Within DD-r2SCAN, Rh on Ga's site in InGaZnO4 (P2/m) (with its cations ordered, net spin 1 μB at charge +1 and 2 μB at charge 0) is found to have a ΔQ in the one-dimensional configuration coordinate diagram (+1/0) of 2.78 amu^½ Å and a largest atom displacement on changing charge state, +1/0 of 0.27 Å.
the aqueous conversion of [Ga(C7H5O2)(H2O)5]²⁺ (octahedral, singlet, ligand bound by 1 carboxyl O) to [Ga(C7H5O2)(H2O)4]²⁺ (octahedral, singlet, ligand bound by 2 carboxyl O) (balanced by liquid water; ligand, in any protonation state: benzoate) was studied in ωB97M-V/SMD//B3LYP-D4 with no outer waters (remark: not checked against measurements), where its ΔG⦵ at 25 °C equals 15.0 kJ/mol.
the gas-phase dissociative ionization e⁻ + Nb(NtBu)Cl → NbCl⁺ + NtBu + 2 e⁻ was studied in ωB97M-V//ωB97X-D3(BJ) (remark: not checked against measurements), where its E<sub>th</sub> (thermochemical, 0 K) equals 12.47 eV.
Al(CH3)Cl2 adsorbed on Al/Ni-terminated NiAl(110) was studied in optB88-vdW//rev-vdW-DF2 (remark: the same calculation in rev-vdW-DF2 missed its lab check), where its E<sub>ads</sub> (negative if bound) equals -1.58 eV and its formation energy relative to Al(s), CH<sub>4</sub>(g), HCl(g) and H<sub>2</sub>(g) equals -3.37 eV.
O<sub>2</sub> adsorbed on the clean In<sub>0.5</sub>Ga<sub>0.5</sub>As(110) surface (non-dissociative adsorption, θ = 0.69 nm⁻²) was studied in r2SCAN+rVV10 (remark: the alloy is an ordered stand-in; a bond of the surface opens), where its net QTAIM charge of the adsorbate equals -1.34 e, its adsorption-induced vacuum level shift equals 0.03 eV and its unsigned net spin moment of the adsorbate by Hirshfeld population analysis equals 0.00 Bohr magnetons.
Within harmonic transition-state theory on rev-vdW-DF2, the reaction H2O* + Br* → HBr* + OH* on Mo/N-terminated β-Mo2N(001) (remark: this method missed its lab check on barriers; only an estimate, as no saddle converged) is found to have a log10(k<sub>f</sub>/s⁻¹) at 200 °C, per site at unit coverages of -2.8, a log10(k<sub>f</sub>/s⁻¹) at 300 °C, per site at unit coverages of -0.1 and a log10(k<sub>f</sub>/s⁻¹) at 400 °C, per site at unit coverages of 1.8.
Within optB88-vdW//rev-vdW-DF2, the surface reaction SiHI<sub>2</sub>* → SiI<sub>2</sub>* + H* on the Si-terminated IrSi(011) surface (axes b < a < c) (remark: the same calculation in rev-vdW-DF2 missed its lab check) is found to have an activation energy (E<sub>a</sub>) relative to the adsorbed reactant state of 0.44 eV.
Within ωB97M-V//ωB97X-D3(BJ), gaseous WH2Cl2 (name: dichlorodihydridotungsten) is found to have a spin multiplicity of the lowest electronic state of 3.
Within LDA, lutetium and tantalum co-doped HfO<sub>2</sub>, antipolar orthorhombic phase (Pbca), at 6.25% and 6.25% of cation sites, respectively (σ = 0, single SQS configuration, Hf<sub>28</sub>Lu<sub>2</sub>Ta<sub>2</sub>O<sub>64</sub>) (remark: not checked against measurements) is found to have a calculated E<sub>gap</sub> (counting any defect levels) of 3.72 eV.
detachment of the C(CHCH<sub>3</sub>)CHCHCHCH ring from Ir(cyclo[C(CHCH<sub>3</sub>)CHCHCHCH])* on Ir(211), with both the ring and Ir remaining adsorbed was studied in rev-vdW-DF2 (remark: this method missed its lab check; the saddle has no imaginary mode on a rigid slab), where its activation energy (E<sub>a</sub>) relative to the adsorbed reactant state equals 0.97 eV.
the aqueous [Ag(C<sub>6</sub>H<sub>4</sub>N<sub>3</sub>)(H<sub>2</sub>O)] complex (linear, singlet, ligand bound by 1 ring N; ligand, in any protonation state: benzotriazole) was studied in ωB97M-V/SMD//B3LYP-D4 with no outer waters, where its energy of the highest occupied molecular orbital equals -8.427 eV, its LUMO energy (may be a diffuse state) equals 0.553 eV, its gas-to-solution transfer energy (continuum solvent model) equals -119.6 kJ/mol and its molecular dipole moment equals 15.17 D.
a free pair of neutral niobium and palladium atoms (lowest of the calculated electronic states) was studied in scalar-relativistic r2SCAN, where its energy of the next electron configuration found above the lowest at 1.5 Å separation equals 0.63 eV, its energy of the next electron configuration found above the lowest at 1.6 Å separation equals 0.66 eV, its energy of the next electron configuration found above the lowest at 1.8 Å separation equals 0.37 eV, its energy of the next electron configuration found above the lowest at 2 Å separation equals 0.17 eV and its energy of the next electron configuration found above the lowest at 2.2 Å separation equals 0.10 eV.
Within RPBE//r2SCAN+rVV10, the reaction Zr* + 4 F* + Si(CH3)3(OCH3)(g) → ZrF3(OCH3)(g) + SiF(CH3)3(g) at the added Zr atom (originally bonded to 6 F) on (100) surface of β-ZrF<sub>4</sub> with one ZrF<sub>4</sub> unit added (1.54 nm² slab cell) (remark: r2SCAN+rVV10 missed its lab check on which materials etch) is found to have an overall reaction energy per atom removed of -0.40 eV.
Within transition-state theory on r2SCAN+rVV10, one CH4 molecule in BPSG dielectric containing three boron and two phosphorus atoms per 14 silicon atoms (represented by Si<sub>28</sub>B<sub>6</sub>P<sub>4</sub>O<sub>75</sub>) (one amorphous cell, at its Si5B2O7 ring bottleneck, nearest atom 1.98 Å from the center in the gas-free matrix, minimum penetrant–matrix distance H–O 2.03 Å) (remark: not checked against measurements; the glass is a bond-switching model; bonds of the glass change; counted from a lower form of the glass; uncertain by an order of magnitude or more; a real film may be far more permeable) is found to have a log10 P at 25 °C for that cell (dilute-gas permeability P in mol/(m·s·Pa)) of -51.1, a log10 P at 200 °C for that cell (dilute-gas permeability P in mol/(m·s·Pa)) of -37.8, a log10 P at 400 °C for that cell (dilute-gas permeability P in mol/(m·s·Pa)) of -31.0 and a log10 P at 900 °C for that cell (dilute-gas permeability P in mol/(m·s·Pa)) of -24.0.
the gas-phase dissociative ionization e⁻ + InMe(SiH3) → In(SiH3) + CH3⁺ + 2 e⁻ was studied in B2GP-PLYP-D3(BJ)//ωB97X-D3(BJ) (remark: not checked against measurements), where its E<sub>th</sub> (thermochemical, 0 K) equals 10.94 eV.
Within r2SCAN, F<sub>i</sub> migration in corundum (Al<sub>2</sub>O<sub>3</sub>) (path: the lowest for long-range travel, charge -1) (remark: not checked against measurements) is found to have an activation energy for migration under hydrostatic strain, volume change -1.5% of 2.465 eV, an activation energy for migration under hydrostatic strain, volume change +1.5% of 2.313 eV, a migration barrier E<sub>m</sub> (ε<sub>biaxial</sub> = -2%, (001) plane) of 2.490 eV, a migration barrier E<sub>m</sub> (ε<sub>biaxial</sub> = +2%, (001) plane) of 2.314 eV, a migration energy at -1% strain under uniaxial stress along [100], most favorable orientation of 2.402 eV and a migration energy at +1% strain under uniaxial stress along [100], most favorable orientation of 2.374 eV.